Computed values

Task: estimate the r2SCAN+rVV10 result for polar orthorhombic (Pca21) HfO2 with In on 6.25% of the cation sites and compensating vacancies on 1.56% of the O sites ((111) film at -2% biaxial strain, one quasi-random Hf30In2O63 cell).
Answer: mean polar displacement of the anions from their fluorite sites 0.275 Å

Q: What does r2SCAN+rVV10 give for polar orthorhombic (Pca21) HfO2 with Sr on 6.25% of the cation sites and compensating vacancies on 3.12% of the O sites ((111) film at -2% biaxial strain, one quasi-random Hf30Sr2O62 cell)?
A: The mean polar displacement of the anions from their fluorite sites is 0.278 Å.

Q: What does r2SCAN+rVV10 give for polar o-HfO$_{2}$ with 12.5% of the cations replaced by La and 3.12% of the O sites left vacant as compensation ((001) film, 0% epitaxial strain, one Hf$_{28}$La$_{4}$O$_{62}$ SQS supercell)?
A: The mean polar displacement of the anions from their fluorite sites is 0.220 Å.

Task: estimate the r2SCAN+rVV10 result for polar o-ZrO$_{2}$ with 6.25% of the cations replaced by Er and 1.56% of the O sites left vacant as compensation ((111) film, -2% epitaxial strain, one Zr$_{30}$Er$_{2}$O$_{63}$ SQS supercell).
Answer: mean polar displacement of the anions from their fluorite sites 0.279 Å